Task: estimate the r2SCAN result for TaRe2Mn in Fm-3m.
Answer: incompressibility 251 GPa

Q: What does r2SCAN give for K4PbGe3 in P-4b2?
A: The incompressibility is 16 GPa.

Task: estimate the r2SCAN result for KFeOS in Cmcm.
Answer: incompressibility 39 GPa

Task: estimate the r2SCAN+rVV10 result for Pb4Bi3 in I-43d.
Answer: incompressibility 48 GPa